We ran HSE06 on a F(N)-Mn(Ga) pair in wurtzite GaN (charge -1, spin 5/2, about C1 symmetry, nucleus: Ga with 4 N at 1.92 to 1.95 Å, 3.24 Å from the atom with the most spin) (remark: the isotropic part lacks core polarization) and found that its isotropic hyperfine parameter a(⁶⁹Ga) is 10.1 MHz and its dipolar hyperfine coupling T(⁶⁹Ga) (A∥ = A_iso + 2T) is 0.70 MHz.